Calculated properties

At the perturbation theory (r²SCAN) level, OsSbTe in P2_1/c shows an electronic permittivity, as AMSET was given it of 16.5.
At the perturbation theory (r²SCAN) level, Ruddlesden-Popper ZrBa2O4 shows an electronic permittivity, as AMSET was given it of 4.2.
According to perturbation theory (r²SCAN), ZnCu2GeSe2S2 in Pmn2_1 has an electronic permittivity, as AMSET was given it of 8.7.
According to perturbation theory (r²SCAN), RuTeSe in P2_13 has an electronic permittivity, as AMSET was given it of 16.7.
According to perturbation theory (r²SCAN), cubic GaSb has an electronic permittivity, as AMSET was given it of 15.2.
According to perturbation theory (r²SCAN), ZnCu2SiTe3S in Cm has an electronic permittivity, as AMSET was given it of 9.9.
According to perturbation theory (r²SCAN), SbPO4 in P2_1/m has an electronic permittivity, as AMSET was given it of 3.5.
According to perturbation theory (r²SCAN), ordered Mg0.75Cd0.25Te in P-4m2 has an electronic permittivity, as AMSET was given it of 5.5.
According to perturbation theory (r²SCAN+U), scheelite WCaO4 has an electronic permittivity, as AMSET was given it of 3.6.
According to perturbation theory (r²SCAN), AlHg2CuTe4 in I-4 (temperature: 300, bands: hse06, carriers: holes, doping: 19) has an electronic permittivity, as AMSET was given it of 11.4.
At the perturbation theory (r²SCAN) level, ordered RuSe0.5S1.5 in R-3 (temperature: 600, bands: hse06, carriers: electrons, doping: 19) shows an electronic permittivity, as AMSET was given it of 15.0.
According to perturbation theory (r²SCAN), InBa2O3I in P4/nmm (temperature: 600, bands: hse06, carriers: holes, doping: 19) has an electronic permittivity, as AMSET was given it of 4.1.